Simulation summary

Within rev-vdW-DF2, C2 adsorbed on Hf/N-terminated HfN(100) (remark: the program warned about an electronic state) is found to have a shortest bond from adsorbate C to surface Hf of 2.18 Å and a C-C bond length within the adsorbate of 1.27 Å. Within r²SCAN+rVV10, GaMe3 adsorbed on amorphous HfO2 with 6.7 F per nm² (not dissociated, surface concentration 0.84E14 cm-2) (remark: one small patch, and a learned potential made the glass; the surface is metastable, as it has a lower form) is found to have a shortest bond from adsorbate C to surface Hf of 2.73 Å, a shortest bond from adsorbate Ga to surface O of 2.12 Å and a largest change in Ga-C bond length on adsorption of 0.079 Å.